| formula | space group | method | result |
|---|---|---|---|
| PtRhSbO6 | P-31c | r2SCAN | field gradient Vzz (Rh) -3.52 ×10²¹ V/m²; field gradient's asymmetry (Rh) 0.00; field gradient Vzz (Sb) 5.79 ×10²¹ V/m²; field gradient's asymmetry (Sb) 0.00; quadrupole coupling size (Sb) 76.1 MHz; highest NQR line (Sb) 22.8 MHz |
| PtO(PO₄) | C2/c | r2SCAN | field gradient Vzz (P) 0.41 ×10²¹ V/m²; field gradient's asymmetry (P) 0.24 |
| intermetallic MgTi₃Rh₄ | R-3m | r2SCAN | field gradient Vzz (Mg) 0.22 ×10²¹ V/m²; field gradient's asymmetry (Mg) 0.00; quadrupole coupling size (Mg) 1.06 MHz; highest NQR line (Mg) 0.319 MHz |
| CaNb2F11 | Ibam | r2SCAN | field gradient Vzz (Ca) 1.44 ×10²¹ V/m²; field gradient's asymmetry (Ca) 0.68; quadrupole coupling size (Ca) 1.42 MHz; highest NQR line (Ca) 0.290 MHz; field gradient Vzz (Nb) -6.79 ×10²¹ V/m²; field gradient's asymmetry (Nb) 0.94 |